crystal	space group	system	theory	remark	result
orthorhombic Be3CdS3Se	Pmm2	+1.5% [100] uniaxial strain	HSE06	-	calculated Eg 3.55 eV
Cd6SeS3Te2	C2	+1.2% shear strain between [100] and [010]	Stillinger-Weber (force field)	without LO-TO splitting	ω_max(Γ) 366 1/cm
orthorhombic In2Fe	Fmmm	-	LDA	not the ground state	net magnetic moment μ 0.00 μB per atom
HfNbGaC	P-3m1	-	r2SCAN	-	formation energy from the elements -0.75 eV/atom